MgAg2Al2 [C2/m] | PBEsol | formation energy per atom: -0.1 eV per atom